First-principles data

| Compound | Theory | Remark | Energy of the proposed path's top above the adsorbed reactant [eV] |
|---|---|---|---|
| Mo(110) surface reaction MoO((CH$_3$)$_3$CN) → MoO + (CH$_3$)$_3$CN (all species adsorbed) | RPBE//rev-vdW-DF2 | a ligand is bound by another atom than usual; no saddle, and the path may rise further | 0.33 |